Simulation summary

With PBE0-D3(BJ) on r2SCAN+rVV10 geometries, we obtain for the reaction Si-CH3 + HCl → Si-Cl + CH4 of one molecule with one Si-CH3 bond in a-SiCN:H (39 at.% H, Si36N22C28H54) (at one 1.86 Å bond picked as typical, with the attacked Si bonded to 2 N and 2 C, and the leaving C to 3 H and 1 Si at angles of 110°, 110° and 113° to the bond) (remark: not checked against measurements; the glass is a bond-switching model) an E(pre-reaction complex) − E(empty glass) − E(free molecule) of -0.24 eV.
With r2SCAN on r2SCAN+rVV10 geometries, we obtain for the reaction Si-O + H2 → Si-H + H-O of one molecule with one Si-O bond in Si27C18O45H54 model of porous organosilicate glass (SiCOH) with two methyls for every three silicon atoms (at one 1.62 Å bond picked for a low transition state, with the attacked Si bonded to 3 O and 1 C, and the leaving O to 2 Si at an angle of 136° to the bond) (remark: not checked against measurements; the glass is a bond-switching model) an E(pre-reaction complex) − E(empty glass) − E(free molecule) of -0.04 eV.